Simulation summary

| crystal | system | method | remark | C_Q (e²qQ/h) of ⁶⁷Zn [MHz] |
|---|---|---|---|---|
| amorphous InGaZnO4 with a low mass density of 5.24 g cm⁻³ | Zn atom (bonded to 4 O; 2.38 Å from the defect) at an O vacancy holding two H (charge +2; as one H on metal and a hydroxyl; the missing O was bonded to 2 Ga and 1 Zn; nearest metals Ga at 1.8 Å, Zn at 2.0 Å, Ga at 2.7 Å, Zn at 3.1 Å and Zn at 3.6 Å) | HSE06 on r²SCAN geometries | such values missed their lab check; a learned potential made the glass | -31.0 |